Calculated properties

crystal  symmetry  theory  result
Ba3InPu2O9  P-3m1, no. 164  DFT-HSE06  computed smallest direct gap 1.47 eV
C10H12Cl2N2Si  C2/c  DFT-HSE06  computed smallest direct gap 4.58 eV; computed fundamental gap including spin–orbit effects 4.57 eV
LiCaAlN2  P2_1/c, no. 14  DFT-HSE06  computed smallest direct gap 4.04 eV; computed fundamental gap including spin–orbit effects 4.02 eV
Cs2Cu2HfSe4  C222, no. 21  DFT-HSE06  computed smallest direct gap 3.02 eV; computed fundamental gap including spin–orbit effects 2.68 eV; computed min. direct gap (incl. SOC) 3.01 eV